First-principles data

SnSiGe2 [No. 8], +2% (001) biaxial strain | WC | strain energy 7.653 meV atom⁻¹ | average of the two in-plane principal stresses (tension taken as positive) 2.312 GPa